r²SCAN gives La4NiPt3Sn2 (space group Cm) a mean bond length at the Ni site for 9-fold coordination of 2.963 angstrom and a mean bond length at the Pt site for 9-fold coordination of 3.003 angstrom.
PBEsol predicts that the neutral Au vacancy (8-fold site) in Sc4PtAu3 (space group Pmmm) (32 atoms/cell) has an average DOS within approximately ±0.4 eV of the Fermi level of 0.805 states/eV per atom.
WC gives a (110) slab of TiVO4 (space group C2221) (9.2 Å thick film) a net magnetization of 0.2 μB/atom.
HSE06 gives substitutional Nb in Ir (space group I4/mmm) (site fraction 1/36) a substitution energy of -2.5 eV.
HSE12s gives Y5NiPb3 (space group P63/mcm) an average DOS within approximately ±0.4 eV of the Fermi level of 0.540 states/eV per atom.
r²SCAN gives a (10-10) slab of La4Au2Ag3 (space group P-3m1) (8.8 Å thick film) an average DOS within approximately ±0.2 eV of the Fermi level of 0.814 states/eV per atom.
PBEsol+DMFT gives YCu6O8Cl (space group Fm-3m) a maximum long-time d-shell magnetic moment in the paramagnetic phase of 0.424 μ_B and a highest instantaneous on-site magnetic moment of the d electrons of 0.893 μ_B.
PBEsol predicts that a (100) slab of GdCu2Si2 (space group I4/mmm) (5.9 Å thick film) has a spin polarisation near the Fermi level of -16.04 % and a maximum local spin moment of 6.821 μ_B.
mBEEF gives a Ga-for-Cd substitution in ordered CdSn0.5Si0.5As2 (space group I-42m) (site fraction 1/8) an average DOS within approximately ±0.4 eV of the Fermi level of 0.135 states/eV per atom.
PBEsol predicts that a Mn-for-Rh substitution in TiRhPtZn (space group I-4m2) (Mn doping level: 12.5%) has an average DOS within approximately ±0.4 eV of the Fermi level of 0.418 states/eV per atom, a spin polarisation near the Fermi level of -16.33 %, a total spin magnetic moment of the cell of 1.433 μ_B and a maximum local spin moment of 2.227 μ_B.
PBEsol predicts that a (010) slab of Ba2Ir2BGe2 (space group C2/m) (10.7 Å thick film) has a surface energy per unit area of 1.2 J/m^2.
mBEEF gives an Au-for-Pt substitution (7-fold site) in SrPt3Si2 (space group P63/mmc) (site fraction 1/18) (remark: doubtful: it includes the strain energy of another functional's geometry) a substitution energy of 1.1 eV.